Crystal, System, Functional, Remark, ΔBE(In 3d) relative to the In mean in the defect-free film [eV]
"indium gallium oxide (amorphous, 3 In per 1 Ga)", "In atom (neighbours O at 2.06, 2.08, 2.09, 2.16 and 2.19 Å; nearest metal In at 3.13 Å; 2.45 Å from the defect) at an O vacancy (charge +2; the missing O was bonded to 3 In; nearest metals In at 2.4 Å, In at 2.6 Å, In at 2.8 Å, In at 2.8 Å and Ga at 2.9 Å)", HSE06 ΔSCF on r2SCAN geometries, "not checked against measurements; a learned potential made the glass; without the cell's charged background, about 0.2 eV higher per unit of positive charge", 0.23
"amorphous mixed oxide of indium, gallium and zinc in the atomic proportions 2:1:3", "In atom (neighbours O at 2.10, 2.16, 2.19 and 2.20 Å; H at 1.80 Å; nearest metal Zn at 3.10 Å; 1.8 Å from the defect) at an O vacancy with one H 3.7 Å away (charge +1; as H on metal; the missing O was bonded to 3 In and 2 Zn; the metals nearest to the vacant site are Zn at 2.2 Å, In at 2.2 Å, In at 2.3 Å, In at 2.5 Å and Zn at 2.5 Å)", HSE06 ΔSCF on r2SCAN geometries, "not checked against measurements; a learned potential made the glass; without the cell's charged background, about 0.2 eV higher per unit of positive charge", -0.01
"amorphous mixed oxide of indium, gallium and zinc in the atomic proportions 3:1:1", "In atom (with a share of the trapped electrons; neighbours O at 2.11, 2.16, 2.16 and 2.20 Å; nearest metal Zn at 2.58 Å; 2.67 Å from the defect) at interstitial H (charge -1; as a hydroxyl; nearest metals Ga at 2.5 Å, In at 2.6 Å, In at 2.7 Å, Zn at 2.8 Å and In at 2.8 Å)", LAK ΔSCF on r2SCAN geometries, "not checked against measurements; a learned potential made the glass; it may ionize in a larger cell; metals trap two of the electrons, and in HSE06 such forms are almost never as stable as charge +1; without the cell's charged background, about 0.2 eV higher per unit of positive charge", -0.75
"indium gallium oxide (amorphous, 1 In per 1 Ga)", "In atom (neighbours O at 2.11, 2.13, 2.13, 2.18, 2.31 and 2.35 Å; nearest metal Ga at 3.09 Å), defect-free, quenched sample 6", r2SCAN ΔSCF, not checked against measurements; a learned potential made the glass, -0.32
amorphous In-Ga oxide (In:Ga = 1:2), "In atom (neighbours O at 2.03, 2.11, 2.13, 2.18 and 2.19 Å; nearest metal Ga at 3.18 Å; 2.44 Å from the defect) at an O vacancy (charge +2; the missing O was bonded to 2 In and 2 Ga; nearest metals Ga at 2.3 Å, In at 2.4 Å, Ga at 2.4 Å, In at 2.4 Å and Ga at 3.3 Å)", HSE06 ΔSCF on r2SCAN geometries, "not checked against measurements; a learned potential made the glass; without the cell's charged background, about 0.2 eV higher per unit of positive charge", 0.13